First-principles data

Within HSE06 hybrid DFT, Y3AlN4 (R-3m) is found to have a calculated energy gap of 1.36 eV. Within HSE06@PBE, zinc-blende ZnS (-2.4% isotropic strain within the (001) plane) is found to have a calculated energy gap of 3.18 eV. In the lab, unstrained ZnS (zincblende, F-43m) shows a band gap of 3.68 eV (300 K).